[ωB97M-V/SMD//B3LYP-D4] intermediate in the aqueous cleavage of the Si-H bond of Si(SiH3)F2-H (a cluster model of silicon) by HF, 3 further explicit waters, etchant at 1 mol/L, associative path; at this point: adduct: Si-H WBO (bond to leaving group) = 0.87, IAO net charge q(Si) of the central atom = 1.35 e, net atomic charge of the leaving H from IAO population analysis = -0.21 e
[LDA on r²SCAN+rVV10 geometries] a free-standing (001) film of 8 cation layers cut from tetragonal (P42/nmc) HfO2, indexed on a 3.6 × 3.6 × 5.2 Å cell, with 2 × (O replaced by 2 F) on each face per 25 Å² cell (remark: not checked against measurements): energy of the parent bulk crystal relative to the bulk monoclinic (P21/c) phase = 114.6 meV per cation
[GGA-PBEsol] wz-GaN with a cation-site B concentration of 4.17%, (0001)-oriented film at +2% biaxial strain, single Ga46B2N48 special quasirandom structure (remark: not checked against measurements): electromechanical coupling factor kt² = 2.5 %
[one-shot HSE06 on r²SCAN+rVV10 orbitals and geometries] free-standing (111) slab of polar orthorhombic (Pca21) Hf0.5Zr0.5O2 with 5 cation layers, polar c axis, layer-by-layer Hf/Zr ordering, 1 adsorbed HF per face per 45 Å² surface unit cell (remark: not checked against measurements; sensitive to the arrangement of H; the k-mesh can miss a band edge): IE (positive polar face) = 6.97 eV, E_vac − E_VBM at the negative polar surface = 8.47 eV, EA (positive polar face) = 2.50 eV, χ (P⁻ surface) = 4.00 eV, computed band gap (counting any surface states) = 4.5 eV